According to DFT (r2SCAN), Hf(Ti) in trigonal TiNbAlC (space group P-3m1) (25% Hf-doped) has a unit-cell parameter a of 3.104 Å, a length of lattice vector c of 13.93 Å, an average distance from the impurity site to the 3 nearest atoms of 2.226 Å and a relative change in mean atomic volume of 2.203 %.
At the DFT (r2SCAN) level, rhombohedral Ta5Ti3C8 (space group R3m) shows a unit-cell parameter a of 3.127 Å and a length of lattice vector c of 61.06 Å.
According to DFT (r2SCAN), rocksalt lead polonide has a unit-cell parameter a of 6.670 Å. In experiments on it, a = 6.59 Å (NaCl type, 298 K).
According to DFT (r2SCAN), Cd(Al) in tetragonal AlB2As3 (space group I-4m2) (1 out of 9) has a unit-cell parameter a of 3.546 Å, a length of lattice vector c of 15.85 Å, an average distance from the impurity site to the 4 nearest atoms of 2.500 Å and a relative change in mean atomic volume of 0.440 %.
According to DFT (r2SCAN), Mg(Ti) in monoclinic TiPt7 (space group C2/m) (1 out of 4) has a unit-cell parameter a of 5.544 Å, a lattice parameter b of 5.542 Å, a length of lattice vector c of 8.375 Å, an average distance from the impurity site to the 12 nearest atoms of 2.767 Å and a relative change in mean atomic volume of -0.022 %.
According to DFT (r2SCAN), Bi(S) in orthorhombic AgPS (space group Pnma) (1 out of 8) has a unit-cell parameter a of 12.24 Å, a lattice parameter b of 3.499 Å, a length of lattice vector c of 5.985 Å, an average distance from the dopant atom to the nearest neighboring atom of 2.611 Å and a relative change in mean atomic volume of 2.668 %.
According to DFT (r2SCAN), Ta(Cd) in stannite Cu2CdSnTe4 (1 out of 4) has a unit-cell parameter a of 6.305 Å, a length of lattice vector c of 12.30 Å, an average distance from the impurity site to the 4 nearest atoms of 2.635 Å and a relative change in mean atomic volume of 0.805 %.
According to DFT (r2SCAN), Ti(Zr) in tetragonal Zr2Pd9Ga (space group P4/mmm) (1 out of 4) has a unit-cell parameter a of 3.956 Å, a length of lattice vector c of 11.78 Å, an average distance from the impurity site to the 12 nearest atoms of 2.775 Å and a relative change in mean atomic volume of -1.290 %.